Q: What does r2SCAN+rVV10 give for PrPd2In7 (I4/mmm)?
A: The atomic volume is 23.1 Å³ per atom.

Task: estimate the r²SCAN result for Sr(PF6)F (P4/nmm).
Answer: atomic volume 13.2 Å³ per atom

Task: estimate the r2SCAN+rVV10 result for orthorhombic LiTlSb2 (Pmmm, #47).
Answer: atomic volume 26.4 Å³ per atom

Q: What does r²SCAN give for orthorhombic WOs (Pmma, #51) (treated as non-magnetic)?
A: The atomic volume is 15.0 Å³ per atom.